DFT results

[HSE06] m-hafnium oxide, Lu–Cu complex (Lu_Hf–Cu_i), charge +1, spin 1/2, about C1 symmetry, nucleus: O with 1 Cu at 1.90 Å, 2 Hf at 2.13 to 2.15 Å and 1 Lu at 2.28 Å, 1.9 Å from the atom with the most spin: oxygen-17 hyperfine interaction tensor eigenvalue closest to zero = -14.4 MHz, oxygen-17 hyperfine interaction tensor eigenvalue with the middle absolute value = -14.5 MHz, ¹⁷O HFC principal value A_ii (greatest in magnitude) = -64.0 MHz, core contribution to the ¹⁷O Fermi contact term = 13.1 MHz